First-principles data

cubic VAu$_{3}$ in Pm$\bar{3}$m | hybrid DFT (HSE06) | spin polarisation near the Fermi level: 6.47 % | largest spin moment on one atom: 2.726 μB